DFT results

formula	space group	system	method	remark	result
adsorbed Mo cluster of size n = 2 on Si(111) whose top Si atoms each carry one H	-	lowest form found, including any reaction with the surface	DFT (PBEsol)	the same calculation in r2SCAN+rVV10 missed its lab check; it reacts with the surface, and a lower structure may well be missing	binding energy per atom against isolated adatoms (positive if bound) 0.01 eV; energy per atom relative to the bulk metal 2.71 eV; binding energy per atom against free atoms (positive if bound) 4.41 eV
orthorhombic Ta5B6	#65	r2SCAN structure, axes a < c < b	r2SCAN with spin–orbit coupling	-	ballistic conductance per area (across the (001) plane) 0.535 ×10¹⁵ S/m²; ballistic conductance per area (across the (100) plane) 0.575 ×10¹⁵ S/m²; ballistic conductance per area (across the (010) plane) 0.530 ×10¹⁵ S/m²; ballistic conductance per area (across the (110) plane) 0.577 ×10¹⁵ S/m²; ballistic conductance per area (across the (101) plane) 0.548 ×10¹⁵ S/m²; ballistic conductance per area (across the (011) plane) 0.535 ×10¹⁵ S/m²
TaI4 adsorbed on Al-terminated Al3Ta(110)	-	-	detailed balance with unit sticking on rev-vdW-DF2	this method missed its lab check on binding energies	log10 of the desorption rate constant in s⁻¹ (200 °C) -19.4; log10 of the desorption rate constant in s⁻¹ (300 °C) -12.9; log10 of the desorption rate constant in s⁻¹ (400 °C) -8.4
amorphous In-Ga oxide (In:Ga = 3:1)	-	metal with a share of the trapped electrons at an O vacancy holding one H (charge -1; with two electrons trapped on metals)	LAK on r2SCAN geometries	such values missed their lab check, which had only other elements; a learned potential made the glass; most sites may ionize in a larger cell; some sites include a lasting rearrangement of the glass; most sites are probably less stable than at charge +1	size of the quadrupole coupling C_Q of ¹¹⁵In (mean over 11 sites where that is In) 304 MHz; size of the quadrupole coupling C_Q of ¹¹⁵In (lowest of 11 sites where that is In) 150 MHz; size of the quadrupole coupling C_Q of ¹¹⁵In (highest of 11 sites where that is In) 495 MHz; scatter (1σ) of the size of the quadrupole coupling C_Q of ¹¹⁵In (over 11 sites where that is In) 107 MHz
rutile GeO2	P42/mnm	Zn on Ge's site, in the growth that favours it most, with chemical potentials relative to the elements of -2.32 eV for Zn and -3.25 eV for Ge	r2SCAN with HSE06 band edges	not checked against measurements	formation energy with Fermi level at valence band top (charge -2) 6.34 eV; formation energy with Fermi level in mid gap 2.58 eV
aqueous reaction between HF and Si(OH)3-CH2SiH3 (a cluster analogue of SiC or SiCO) that breaks the Si–C linkage	-	3 further explicit waters, etchant at 1 mol/L, dissociative path	PBE0-D3(BJ)/SMD//B3LYP-D4	this method missed its lab check; the change with temperature is unreliable	log10 of the Eyring rate per bond in s⁻¹ (80 °C, 1 mol/L of etchant) -10.7
Si in place of one Ir atom 0.8 Å below the Si-terminated IrSi(011) surface	-	axes b < a < c	RPBE on rescaled rev-vdW-DF2 geometries	the same calculation in rev-vdW-DF2 missed its lab check on pure metals; metastable, as the impurity lies lower away from the site	substitution energy (Si taken from solid Si, Ir returned to solid Ir) 1.07 eV
ScAg2In	Fm-3m	r2SCAN structure	r2SCAN with spin–orbit coupling	-	mean Fermi velocity 6.79 ×10⁵ m/s